| Compound | Case | Method | Remark | Transition level above valence band of GaAs (0/-1) [eV] | Transition level below conduction band of GaAs (0/-1) [eV] | Transition level above valence band of amorphous Al2O3 (0/-1) [eV] | Transition level below conduction band of amorphous Al2O3 (0/-1) [eV] |
|---|---|---|---|---|---|---|---|
| As vacancy close to the interface between Al<sub>2</sub>O<sub>3</sub> and the As-terminated GaAs(001) surface | 6.5 Å into the GaAs from interface 1, the upper As-terminated (001) face of GaAs against Al2O3, at a site bonded to 4 Ga | HSE | one site in one model; a metastable level; not converged with the cell's size; this method missed its lab check | 0.65 | 0.60 | 4.58 | 0.85 |